Simulation summary

Within DFT-r2SCAN, monoclinic SrVSbO$_6$ (Cm, No. 8) (remark: doubtful: the cell and its end members may not have kept one structure) is found to have an enthalpy of mixing ΔH$_{mix}$ from the C2/m end members SrV$_2$O$_6$ and SrSb$_2$O$_6$ of 29.45 meV per atom.